Calculated properties

At the HSE06 hybrid DFT level, nitrogen vacancy near the SiO2/GaN(1-100) interface (1.8 Å into the GaN from interface 2, at a site bonded to 4 Ga) (remark: one site in one model; shallow levels aren't counted; the defect moves or rebonds away from this site; a charge may be bound only by the small cell) shows a stable charge state q at EF = EV (GaN) of 2 e and a q (EF at GaN CBM) of 1 e.

At the r2SCAN meta-GGA level, a near-interface interstitial H atom in the Al2O3-on-GaN(0001) stack (3.7 Å into the amorphous Al2O3 from interface 1, the Ga face, (0001), of GaN against Al2O3, bonded to 1 O at charge +1, bonded to 2 Al at charge -1) (remark: one site in one model; shallow levels aren't counted; its depth differs with its charge) shows a stable charge state q at EF = EV (GaN) of 1 e and a q (EF at GaN CBM) of -1 e.